Computed values

Calculations on an In atom (neighbours O at 2.05, 2.09, 2.19 and 2.20 Å; nearest metal Zn at 3.05 Å; 4.39 Å from the defect) at an O vacancy (charge +1; the missing O was bonded to 2 In, 1 Ga and 1 Zn; nearest metals Zn at 2.2 Å, In at 2.2 Å, In at 2.4 Å, Ga at 2.8 Å and Zn at 3.2 Å) in a-InGaZnO4 with HSE06 on r²SCAN geometries (remark: not checked against measurements; a learned potential made the glass; it may ionize in a larger cell; this method's Ga and In couplings were 30 to 70% too small in two measured radicals; the isotropic part lacks core polarization; this form is never the stable one in HSE06) yield an isotropic ¹¹⁵In hyperfine coupling of 142 MHz, a principal ¹¹⁵In hyperfine value (smallest in size) of 138 MHz, a principal ¹¹⁵In hyperfine value (middle in size) of 139 MHz and a principal ¹¹⁵In hyperfine value (largest in size) of 149 MHz. With HSE06 on r²SCAN geometries, we obtain for an In atom (neighbours O at 2.12, 2.14, 2.18, 2.19, 2.20 and 2.28 Å; nearest metal In at 3.13 Å; 2.72 Å from the defect) at interstitial H (charge 0; as H on metal; nearest metals Zn at 1.7 Å, In at 2.7 Å, In at 2.7 Å, In at 2.8 Å and In at 3.0 Å) in a-In–Ga–Zn–O with cation ratio In:Ga:Zn = 4:1:1 (remark: a learned potential made the glass; this method's Ga and In couplings were 30 to 70% too small in two measured radicals; the isotropic part lacks core polarization; this form is never the stable one in HSE06) an isotropic ¹¹⁵In hyperfine coupling of -69.0 MHz, a principal ¹¹⁵In hyperfine value (smallest in size) of -66.8 MHz, a principal ¹¹⁵In hyperfine value (middle in size) of -68.4 MHz and a principal ¹¹⁵In hyperfine value (largest in size) of -71.9 MHz. With LAK on r²SCAN geometries, we obtain for an In atom (neighbours O at 2.08, 2.11, 2.14, 2.17 and 2.20 Å; nearest metal Zn at 3.06 Å; 4.86 Å from the defect) at an O vacancy holding one H (charge 0; as H on metal; the missing O was bonded to 2 In and 2 Zn; nearest metals In at 2.0 Å, Zn at 2.0 Å, In at 2.2 Å, Zn at 2.7 Å and Ga at 3.6 Å) in a-In–Ga–Zn–O with cation ratio In:Ga:Zn = 5:1:6 (remark: not checked against measurements; a learned potential made the glass; the isotropic part lacks core polarization; this form is never the stable one in HSE06) an isotropic ¹¹⁵In hyperfine coupling of 23.3 MHz, a principal ¹¹⁵In hyperfine value (smallest in size) of 22.1 MHz, a principal ¹¹⁵In hyperfine value (middle in size) of 22.2 MHz and a principal ¹¹⁵In hyperfine value (largest in size) of 25.5 MHz. Calculations on an In atom (neighbours O at 2.01, 2.07, 2.11 and 2.14 Å; nearest metal In at 3.14 Å; 2.53 Å from the defect) at an O vacancy (charge +1; the missing O was bonded to 3 In and 1 Zn; nearest metals In at 2.1 Å, In at 2.5 Å, Zn at 2.6 Å, In at 2.9 Å and Zn at 3.4 Å) in amorphous In-Zn oxide (In:Zn = 1:1) with HSE06 on r²SCAN geometries (remark: not checked against measurements; a learned potential made the glass; it may ionize in a larger cell; this method's Ga and In couplings were 30 to 70% too small in two measured radicals; the isotropic part lacks core polarization; this form is never the stable one in HSE06) yield an isotropic ¹¹⁵In hyperfine coupling of 267 MHz, a principal ¹¹⁵In hyperfine value (smallest in size) of 250 MHz, a principal ¹¹⁵In hyperfine value (middle in size) of 254 MHz and a principal ¹¹⁵In hyperfine value (largest in size) of 297 MHz. With r2SCAN, we obtain for an In atom (neighbours O at 2.04, 2.06, 2.07 and 2.08 Å; nearest metal In at 3.31 Å; 2.78 Å from the defect) at an O vacancy (charge +1; the missing O was bonded to 2 In, 1 Ga and 1 Zn; nearest metals In at 1.9 Å, Zn at 2.2 Å, Ga at 2.3 Å, In at 2.8 Å and Zn at 3.7 Å) in amorphous In-Ga-Zn oxide (In:Ga:Zn = 2:1:3) (remark: not checked against measurements; a learned potential made the glass; this method's Ga and In couplings were 30 to 70% too small in two measured radicals; the isotropic part lacks core polarization; this form is never the stable one in HSE06) an isotropic ¹¹⁵In hyperfine coupling of 73.6 MHz, a principal ¹¹⁵In hyperfine value (smallest in size) of 69.9 MHz, a principal ¹¹⁵In hyperfine value (middle in size) of 70.6 MHz and a principal ¹¹⁵In hyperfine value (largest in size) of 80.4 MHz. With HSE06 on r²SCAN geometries, we obtain for an In atom (neighbours O at 2.13, 2.14, 2.14, 2.15, 2.21 and 2.42 Å; nearest metal Ga at 2.93 Å; 4.98 Å from the defect) at an O vacancy (charge +1; the missing O was bonded to 1 In and 2 Ga; nearest metals Ga at 1.7 Å, In at 1.9 Å, Ga at 2.5 Å, Ga at 3.3 Å and In at 3.4 Å) in amorphous InGaO_x (In/Ga = 1/1) (remark: not checked against measurements; a learned potential made the glass; this method's Ga and In couplings were 30 to 70% too small in two measured radicals; the isotropic part lacks core polarization; this form is never the stable one in HSE06) an isotropic ¹¹⁵In hyperfine coupling of 49.5 MHz, a principal ¹¹⁵In hyperfine value (smallest in size) of 47.6 MHz, a principal ¹¹⁵In hyperfine value (middle in size) of 47.8 MHz and a principal ¹¹⁵In hyperfine value (largest in size) of 53.0 MHz. With HSE06 on r²SCAN geometries, we obtain for an In atom (neighbours O at 2.13, 2.13, 2.21, 2.21, 2.27 and 2.32 Å; nearest metal Ga at 3.04 Å; 3.41 Å from the defect) at an O vacancy (charge +1; the missing O was bonded to 1 In, 1 Ga and 1 Zn; nearest metals Ga at 1.9 Å, Zn at 2.0 Å, In at 2.6 Å, In at 3.1 Å and Ga at 3.4 Å) in a-In–Ga–Zn–O with cation ratio In:Ga:Zn = 1:2:1 (remark: not checked against measurements; a learned potential made the glass; this method's Ga and In couplings were 30 to 70% too small in two measured radicals; the isotropic part lacks core polarization; this form is never the stable one in HSE06) an isotropic ¹¹⁵In hyperfine coupling of 55.1 MHz, a principal ¹¹⁵In hyperfine value (smallest in size) of 54.8 MHz, a principal ¹¹⁵In hyperfine value (middle in size) of 54.9 MHz and a principal ¹¹⁵In hyperfine value (largest in size) of 55.5 MHz. With r2SCAN, we obtain for an In atom (neighbours O at 2.08, 2.12, 2.16, 2.16 and 2.22 Å; nearest metal Zn at 3.03 Å; 3.17 Å from the defect) at interstitial H (charge 0; as H on metal; nearest metals Zn at 1.7 Å, In at 2.0 Å, Zn at 3.1 Å, In at 3.2 Å and Ga at 3.3 Å) in a-In–Ga–Zn–O with cation ratio In:Ga:Zn = 2:1:2 (remark: a learned potential made the glass; the structure isn't a minimum in HSE06; this method's Ga and In couplings were 30 to 70% too small in two measured radicals; the isotropic part lacks core polarization; this form is never the stable one in HSE06) an isotropic ¹¹⁵In hyperfine coupling of -55.7 MHz, a principal ¹¹⁵In hyperfine value (smallest in size) of -54.1 MHz, a principal ¹¹⁵In hyperfine value (middle in size) of -55.3 MHz and a principal ¹¹⁵In hyperfine value (largest in size) of -57.6 MHz. Calculations on an In atom (neighbours O at 2.05, 2.10, 2.10, 2.20 and 2.20 Å; nearest metal Zn at 2.98 Å; 5.02 Å from the defect) at an O vacancy (charge +1; the missing O was bonded to 3 In and 1 Ga; nearest metals In at 2.0 Å, In at 2.2 Å, In at 2.3 Å, Ga at 2.9 Å and Zn at 3.2 Å) in a-In–Ga–Zn–O with cation ratio In:Ga:Zn = 3:1:2 with HSE06 on r²SCAN geometries (remark: not checked against measurements; a learned potential made the glass; this method's Ga and In couplings were 30 to 70% too small in two measured radicals; the isotropic part lacks core polarization; this form is never the stable one in HSE06) yield an isotropic ¹¹⁵In hyperfine coupling of 29.7 MHz, a principal ¹¹⁵In hyperfine value (smallest in size) of 28.1 MHz, a principal ¹¹⁵In hyperfine value (middle in size) of 28.4 MHz and a principal ¹¹⁵In hyperfine value (largest in size) of 32.5 MHz. Calculations on an In atom (neighbours O at 2.11, 2.13, 2.14, 2.22 and 2.27 Å; H at 1.98 Å; nearest metal Zn at 3.15 Å; 1.98 Å from the defect) at interstitial H (charge 0; as H on metal; nearest metals Zn at 1.7 Å, In at 2.0 Å, Zn at 2.7 Å, In at 2.8 Å and Zn at 3.2 Å) in a-In–Ga–Zn–O with cation ratio In:Ga:Zn = 1:1:4 with HSE06 on r²SCAN geometries (remark: a learned potential made the glass; the structure isn't a minimum in HSE06; this method's Ga and In couplings were 30 to 70% too small in two measured radicals; the isotropic part lacks core polarization; this form is never the stable one in HSE06) yield an isotropic ¹¹⁵In hyperfine coupling of -368 MHz, a principal ¹¹⁵In hyperfine value (smallest in size) of -339 MHz, a principal ¹¹⁵In hyperfine value (middle in size) of -381 MHz and a principal ¹¹⁵In hyperfine value (largest in size) of -384 MHz. Calculations on an In atom (neighbours O at 2.07, 2.10, 2.13, 2.19 and 2.27 Å; nearest metal Zn at 2.98 Å; 4.03 Å from the defect) at an O vacancy (charge +1; the missing O was bonded to 2 In and 2 Zn; nearest metals Zn at 1.8 Å, In at 2.1 Å, Zn at 2.2 Å, In at 2.9 Å and Zn at 3.0 Å) in amorphous In-Zn oxide (In:Zn = 1:3) with LAK on r²SCAN geometries (remark: not checked against measurements; a learned potential made the glass; it may ionize in a larger cell; the isotropic part lacks core polarization; this form is never the stable one in HSE06) yield an isotropic ¹¹⁵In hyperfine coupling of 40.9 MHz, a principal ¹¹⁵In hyperfine value (smallest in size) of 39.2 MHz, a principal ¹¹⁵In hyperfine value (middle in size) of 39.6 MHz and a principal ¹¹⁵In hyperfine value (largest in size) of 43.9 MHz. With HSE06 on r²SCAN geometries, we obtain for the metal with the most spin at an O vacancy (charge +1) in amorphous InZnO_x (In/Zn = 5/1) (remark: not checked against measurements; a learned potential made the glass; this method's Ga and In couplings were 30 to 70% too small in two measured radicals; the isotropic part lacks core polarization; such forms are almost never the stable ones; most sites may ionize in a larger cell) an isotropic ¹¹⁵In hyperfine coupling (mean over 10 sites where that is In) of 3107 MHz, an isotropic ¹¹⁵In hyperfine coupling (lowest of 10 sites where that is In) of 1432 MHz, an isotropic ¹¹⁵In hyperfine coupling (highest of 10 sites where that is In) of 4497 MHz and a scatter (1σ) of the isotropic ¹¹⁵In hyperfine coupling (over 10 sites where that is In) of 1001 MHz. With LAK on r²SCAN geometries, we obtain for an In atom (neighbours O at 2.05, 2.08, 2.12 and 2.33 Å; nearest metal In at 3.26 Å; 2.1 Å from the defect) with the most spin in its sphere at an O vacancy holding one H (charge 0; as H on metal; the missing O was bonded to 3 In; nearest metals In at 1.6 Å, In at 2.1 Å, In at 2.4 Å, In at 3.1 Å and In at 3.8 Å) in amorphous In2O3 (remark: not checked against measurements; a learned potential made the glass; the isotropic part lacks core polarization; this form is never the stable one in HSE06) an isotropic ¹¹⁵In hyperfine coupling of 1568 MHz, a principal ¹¹⁵In hyperfine value (smallest in size) of 1500 MHz, a principal ¹¹⁵In hyperfine value (middle in size) of 1502 MHz and a principal ¹¹⁵In hyperfine value (largest in size) of 1703 MHz. With HSE06 on r²SCAN geometries, we obtain for an In atom (neighbours O at 2.05, 2.11, 2.13, 2.13, 2.16 and 2.39 Å; nearest metal Ga at 3.10 Å; 4.7 Å from the defect) at an O vacancy holding one H (charge 0; as H on metal; the missing O was bonded to 2 In and 1 Ga; nearest metals Ga at 1.8 Å, In at 2.2 Å, In at 2.3 Å, Ga at 3.0 Å and Ga at 3.4 Å) in amorphous InGaO_x (In/Ga = 1/2) (remark: not checked against measurements; a learned potential made the glass; this method's Ga and In couplings were 30 to 70% too small in two measured radicals; the isotropic part lacks core polarization; this form is never the stable one in HSE06) an isotropic ¹¹⁵In hyperfine coupling of 51.4 MHz, a principal ¹¹⁵In hyperfine value (smallest in size) of 49.0 MHz, a principal ¹¹⁵In hyperfine value (middle in size) of 49.3 MHz and a principal ¹¹⁵In hyperfine value (largest in size) of 56.0 MHz. With HSE06 on r²SCAN geometries, we obtain for an In atom (neighbours O at 2.05, 2.14, 2.19 and 2.30 Å; nearest metal Zn at 3.01 Å; 2.12 Å from the defect) with the most spin in its sphere at an O vacancy (charge +1; the missing O was bonded to 4 In; nearest metals In at 2.1 Å, In at 2.2 Å, In at 2.5 Å, In at 2.6 Å and In at 3.6 Å) in a-In–Ga–Zn–O with cation ratio In:Ga:Zn = 3:1:1 (remark: not checked against measurements; a learned potential made the glass; the structure isn't a minimum in HSE06; this method's Ga and In couplings were 30 to 70% too small in two measured radicals; the isotropic part lacks core polarization; this form is never the stable one in HSE06) an isotropic ¹¹⁵In hyperfine coupling of 2183 MHz, a principal ¹¹⁵In hyperfine value (smallest in size) of 2106 MHz, a principal ¹¹⁵In hyperfine value (middle in size) of 2108 MHz and a principal ¹¹⁵In hyperfine value (largest in size) of 2335 MHz. Calculations on an In atom (neighbours O at 2.06, 2.12, 2.15, 2.18 and 2.57 Å; nearest metal Ga at 3.08 Å; 2.17 Å from the defect) at an O vacancy (charge +1; the missing O was bonded to 3 In; nearest metals In at 1.9 Å, In at 2.2 Å, In at 2.3 Å, Ga at 3.0 Å and Zn at 3.1 Å) in amorphous In-Ga-Zn oxide (In:Ga:Zn = 4:2:3) with HSE06 on r²SCAN geometries (remark: not checked against measurements; a learned potential made the glass; it may ionize in a larger cell; this method's Ga and In couplings were 30 to 70% too small in two measured radicals; the isotropic part lacks core polarization; this form is never the stable one in HSE06) yield an isotropic ¹¹⁵In hyperfine coupling of 678 MHz, a principal ¹¹⁵In hyperfine value (smallest in size) of 655 MHz, a principal ¹¹⁵In hyperfine value (middle in size) of 656 MHz and a principal ¹¹⁵In hyperfine value (largest in size) of 722 MHz.